AlAsGaSb (R3m), +2% biaxial strain in the (0001) plane / PBE+D3(BJ) / cell volume per atom: 26.5 Å3/atom
C₂NbSi (R3m) / AM05 / cell volume per atom: 12.2 Å3/atom